Calculated properties

- tetragonal silicon diselenide (SiSe2) [P4_12_12]: PET-OMat-S (machine-learned potential) formation energy -0.1 eV per atom [expt.: SiSe2 (phase not stated): formation enthalpy -177.6 kJ/mol (single crystal, 298.15 K, fluorine combustion calorimetry)]
- orthorhombic Ge2CN4 [Aea2]: optB88-vdW formation energy 0.1 eV per atom
- cubic TaV2Ru [F-43m]: PBEsol formation energy -0.2 eV per atom
- Pb5C4Ge [I-4m2]: PET-MAD-S 1.6 (machine-learned potential) formation energy 1.2 eV per atom
- Rb2Na2HfS4 [C222]: PBEsol formation energy -1.3 eV per atom
- CsRbH2I4 [I422]: WC formation energy -1.1 eV per atom
- orthorhombic zirconium monosulfide (ZrS) [Cmcm]: optB86b-vdW formation energy -1.8 eV per atom
- cubic Zn3CuO4 [Pm-3m]: RPA@r2SCAN formation energy -1.4 eV per atom
- SrMg2PAs [P3m1]: LDA formation energy -1.0 eV per atom
- trigonal NaIrS2 [P-3m1]: PBEsol formation energy -0.8 eV per atom
- TaNbMn [Imma]: PET-OMat-S (machine-learned potential) formation energy 0.0 eV per atom
- trigonal SrLaPd2P2 [P-3m1]: SCAN (remark: doubtful: it includes the strain energy of another functional's geometry) formation energy -1.3 eV per atom
- trigonal Sn2TiO4 [P-3m1]: PBEsol formation energy -1.8 eV per atom
- orthorhombic SrZn2O3 [Cmmm]: HSE06 formation energy -1.7 eV per atom
- monoclinic Ba2CN2Cl2 [C2/m]: N12 formation energy -1.6 eV per atom
- orthorhombic ordered In0.5Ga0.5Se [Pmn2_1]: PET-OMAD-S (machine-learned potential) formation energy -0.5 eV per atom
- MoWO5 [Amm2]: rMS-RPBEl formation energy -1.7 eV per atom
- rhombohedral H3OBr [R3m]: SevenNet-0+D3(BJ) (machine-learned potential) formation energy -0.9 eV per atom
- tetragonal WPt5Al4 [P4/mmm]: LDA (remark: doubtful: it includes the strain energy of another functional's geometry) formation energy -0.8 eV per atom
- monoclinic ordered WSi0.5Ge1.5 [C2]: LDA (remark: doubtful: it includes the strain energy of another functional's geometry) formation energy 0.0 eV per atom
- rhombohedral Ba3Sc4O9 [R-3]: mBEEF (remark: doubtful: it includes the strain energy of another functional's geometry) formation energy -3.5 eV per atom
- rhombohedral Ba2AuN [R3m]: WC (remark: doubtful: it includes the strain energy of another functional's geometry) formation energy -0.7 eV per atom
- rhombohedral CoPdGe4 [R-3m]: PBEsol formation energy -0.2 eV per atom
- hexagonal CrC2 [P6_422]: PET-OMat-S (machine-learned potential) formation energy 1.1 eV per atom
- trigonal V2MoS5Te [P3m1]: HSE06+D3(BJ) (remark: doubtful: it includes the strain energy of another functional's geometry) formation energy -0.9 eV per atom
- Cd3In2GaSb3S3 [Cm]: r2SCAN formation energy -0.5 eV per atom
- monoclinic AuGa2AlSb4 [C2/m]: PBEsol formation energy 0.0 eV per atom
- tetragonal Li2BaSnO4 [I-42m]: r2SCAN formation energy -2.2 eV per atom
- ScIrGa [P-6m2]: PBEsol formation energy -0.8 eV per atom
- monoclinic ordered In0.4Ga0.4Al0.2As0.4P0.6 [Cm]: MACE-MPA-0+D3(BJ) (machine-learned potential) formation energy -0.3 eV per atom
- BaMgGe [Pnma]: r2SCAN formation energy -0.6 eV per atom
- monoclinic ordered Ga1.5Al0.5NAs [Cm]: SCAN+rVV10 (remark: doubtful: it includes the strain energy of another functional's geometry) formation energy -0.3 eV per atom